- aluminium nitride, germanium on the aluminum site next to the nitrogen vacancy, charge +1, spin 1/2, about Cs symmetry, nucleus: N with 4 Al at 1.86 to 1.92 Å, 4.36 Å from the atom with the most spin, mean of 2 alike: PBEsol on HSE06 geometries ¹⁴N Fermi contact hyperfine constant 8.56 MHz, nitrogen-14 anisotropic hyperfine parameter (A∥ − a)/2 1.22 MHz, ¹⁴N nuclear quadrupole coupling constant 0.37 MHz, spin density integrated over the atom's Voronoi cell 0.027 electrons